Simulation summary

## titanium nitride (TiN) (space group Fm$\bar{3}$m, No. 225), open-type step running in the [11$\bar{2}$] direction on the (111) facet with nitrogen termination, (243) vicinal surface, unreconstructed, single-layer step, terrace 8.9 Å, second-lowest edge termination in PBEsol at midway chemical potentials, lowest-coordinated atom N with 2 neighbours, zero net excess relative to bulk and terraces
PBEsol results
remark: such dipoles came out smaller than the few measured ones
step-induced dipole moment μ per edge repeat (μ > 0 lowers the work function): 0.728 D